Within r²SCAN+rVV10//rev-vdW-DF2, SiBr2N(CH3)2 adsorbed on Si/Ti-terminated C54-TiSi2(131) (axes a < b < c) (remark: the same calculation in rev-vdW-DF2 missed its lab check; a bond is so stretched that an adsorbate may be little more than its pieces; some starts fell apart, so it may be short-lived) is found to have a formation energy relative to CH4(g), NH3(g), SiH4(g), HBr(g) and H2(g) of -2.40 eV.

An O atom (bonded to 2 Ga and 2 Zn; 3.33 Å from the defect) at interstitial H (charge -1; as a hydroxyl; nearest metals Ga at 2.4 Å, Zn at 2.5 Å, In at 2.6 Å, Zn at 2.8 Å and Zn at 2.8 Å) in amorphous indium gallium zinc oxide with an atomic ratio of In:Ga:Zn = 1:3:2 was studied in LAK on r²SCAN geometries (remark: such values missed their lab check; a learned potential made the glass; metals trap two of the electrons, and in HSE06 such forms are almost never as stable as charge +1), where its ¹⁷O quadrupolar coupling constant C_Q equals -2.98 MHz.

An O atom (bonded to 3 In; to 3 In and 1 Ga without the defect; 3.76 Å from the defect) at an O vacancy (charge +2; the missing O was bonded to 3 In and 1 Ga; nearest metals In at 2.2 Å, In at 2.3 Å, Ga at 2.4 Å, In at 2.5 Å and In at 3.3 Å) in amorphous indium gallium zinc oxide with an atomic ratio of In:Ga:Zn = 2:1:1 was studied in HSE06 on r²SCAN geometries (remark: such values missed their lab check; a learned potential made the glass), where its ¹⁷O quadrupolar coupling constant C_Q equals 5.50 MHz.

a monolayer of Al2S2Se adopting the α-In2Se3 structure, layer sequence Se–Al–S–Al–S from top to bottom (AbCaB structure with sixfold metals and centred central anion on the polar form's lattice, measured from the polar form whose fourfold metal lies below) was studied in DFT-LDA (remark: not checked against measurements), where its relative energy (polar phase set to zero) equals 198.71 meV per 5-atom cell.

Within TASK, O-deficient site (V_O) with added S close to the a-Al2O3/a-InGaZnO4 interface (d_int = 0.2 Å (in a-InGaZnO4, from interface #1)) (remark: one site in one model; shallow levels aren't counted; the passivant doesn't stay bonded at the defect; includes a wider rearrangement of the stack; a more oxidized form may be more stable; its depth differs with its charge) is found to have an equilibrium trap charge state with E_F at E_v of a-InGaZnO4 of 6 e.

Ga on Si's site next to Mg on Si's site in 4H-SiC [P63mc] (4H polytype, charge -1, spin 1, on the hexagonal site of Si and the quasi-cubic site of Si, about C1 symmetry, nucleus: Ga with 4 C at 1.98 to 1.99 Å, part of the defect, 1.98 Å from the atom with the most spin) was studied in r²SCAN on HSE06 geometries (remark: the ground state is unsure; the isotropic part lacks core polarization; in a test radical the isotropic part was over 25% off the all-electron value), where its isotropic hyperfine parameter a(⁶⁹Ga) equals -48.5 MHz and its b(⁶⁹Ga) (axial hf term, A∥ = a + 2b) equals 2.24 MHz.

Within HSE06 hybrid DFT, a P vacancy near the interface between Al2O3 and In-terminated InP(001) (7.9 Å into the InP from interface 2, the lower cation-terminated (001) face of InP against Al2O3, at a site bonded to 4 In, Fermi level at the VBM of InP, against black P) (remark: one site in one model; not checked against measurements) is found to have an E_f (q = +3) of 1.27 eV, an E_f (q = +2) of 1.76 eV, an E_f (q = +1) of 1.92 eV, an E_f (q = 0) of 3.06 eV and an E_f (q = -1) of 3.98 eV.

the elementary step CFO* + * → CO* + F* on Ir(100) was studied in rev-vdW-DF2 (remark: this method missed its lab check), where its barrier height from the adsorbed reactant to the transition state equals 0.42 eV.

Within LAK on r²SCAN geometries, the metal with the most spin at an O vacancy (charge +1) in amorphous InGaO_x (In/Ga = 2/1) (remark: not checked against measurements; a learned potential made the glass; the isotropic part lacks core polarization; such forms are almost never the stable ones; most sites may ionize in a larger cell; some sites aren't minima in HSE06) is found to have an a_iso(¹¹⁵In), mean of 10 In sites of 2454 MHz, a minimum ¹¹⁵In a_iso across the 10 sites where that metal is indium of 1427 MHz, a ¹¹⁵In isotropic hyperfine parameter a_iso (upper end of the range over 10 sites where that metal is In) of 4243 MHz, a spread (1σ) of the ¹¹⁵In Fermi contact coupling constant over 10 sites where that is In of 941 MHz, an isotropic ¹¹⁵In hfcc, average of the 6 sites where it's bound to 4 O of 2568 MHz and an isotropic ¹¹⁵In hfcc, average of the 3 sites where it's bound to 5 O of 2060 MHz.

The recoil ejection of MoF from the surface of monolayer of MoS2, then modified (S replaced by F: 2.9 per nm²) (kick along the outward normal to the group MoF as a whole with ligands that it shared with its neighbours, which has 5 Mo-S and 1 F-Mo bonds to the surface and whose Mo lies 1.53 Å below the highest atom, 1.40 nm² cell at 0 K) was studied in r2SCAN meta-GGA, where its mean d_Mo-S to the surface prior to the kick equals 2.41 Å, its F–Mo bond length to the surface before the recoil equals 2.08 Å, its intra-group Mo-F bond length in the unkicked structure equals 2.17 Å, its total QTAIM charge of the group prior to recoil equals 0.53 e, its pre-recoil Bader charge Q_B of the Mo that receives the kick equals 1.19 e and its mean Bader charge ⟨q_Mo⟩ of its bonding partners before the recoil equals 1.33 e.

Within DD-r²SCAN, the N–Al complex (NO–AlLa) in hexagonal La2O3 (lowest-energy configuration for each charge state) (remark: not checked against measurements) is found to have a relaxation volume in charge state +4 with the Fermi level at the valence band maximum of 8.7 Å³ and an Ω_rel for q = +4 with E_F at the conduction-band minimum of 10.7 Å³.

Within HSE06 hybrid DFT, the vacancy–Ga complex (VIn–GaZn) in InGaZnO4 [P2/m] (cation-ordered model, 6-fold O-coordinated In site, mean neighbour distance 2.19 Å, spin moment 1 μB at charge +1 and 2 μB at charge 0, higher-energy local minimum at charge +1) (remark: may be a broken-symmetry spin state; one charge is never the lowest (negative U); the same atoms are lower as another defect) is found to have a configuration coordinate displacement ΔQ for the +1/0 transition of 3.37 amu^½ Å and a maximum ionic displacement between the +1 and 0 charge states of 0.21 Å.

Rh on Si's site at the Frank partial of vacancy type in Si [Fd-3m] (Burgers vector 1/3⟨111⟩, line along ⟨110⟩, fault plane (111), core structure: 5/7 ring, with every atom fourfold, one defect per 15.4 Å of line) was studied in r2SCAN meta-GGA, where its d_NN(Rh) at the dislocation core, q = 0 equals 2.26 Å, its q_Löwdin(Rh) at the dislocation core, defect charge q = 0 equals 0.20 e, its m_Hirshfeld(Rh) at the dislocation core, q = 0 equals 0.17 μB, its separation between the most favourable binding site and the centre of the dislocation core in charge state 0 equals 1.1 Å and its excess Voronoi volume of its most stable site in the clean dislocation core, for charge state 0 equals -5.0 %.

Within HISS, a Se-on-O substitution (SeO) in monoclinic ZrO2 [P21/c] (4-fold Zr-coordinated O site, mean distance 2.21 Å, total magnetic moment 1 μB for q = +5 and 0 μB for q = +4) (remark: it has rearranged away from the named sites; one charge is never the lowest (negative U); an unsure charge correction; such values missed their lab check) is found to have an emission linewidth at 0 K for electron capture by the +5 charge state of 0.53 eV.

Within rev-vdW-DF2, the band of the umbrella of CH3 bonded to Si (3 modes per cell) at the reacting site before the step SiMe3* → SiMe2* + Me* (earlier: SiMe3(NMe2) dissociates at its bond to NMe2) on clean Al(111) (in-plane cell area of 1.1 nm²) (remark: such values missed their lab check in r2SCAN+rVV10) is found to have a harmonic vibrational frequency (intensity-weighted average) of 1220 1/cm.

Within HSE06 hybrid DFT, N on O's site next to Ta on Hf's site in HfO2 [Pca21] (in its lowest form at each charge) (remark: the supercell may bias an open shell's anisotropy; not checked against measurements) is found to have a (0/-1) charge transition level above the VBM at -1.5% hydrostatic volume change of 5.135 eV, a (0/-1) charge transition level above the VBM at +1.5% hydrostatic volume change of 5.003 eV, a (0/-1) charge transition level above the VBM at -2% biaxial strain in the (001) plane of 5.132 eV, a (0/-1) charge transition level above the VBM at +2% biaxial strain in the (001) plane of 4.957 eV, a Fermi level above E_V at which the stable charge state changes between 0 and -1, at -1% strain under uniaxial stress along [100] of 5.045 eV and a Fermi level above E_V at which the stable charge state changes between 0 and -1, at +1% strain under uniaxial stress along [100] of 5.086 eV.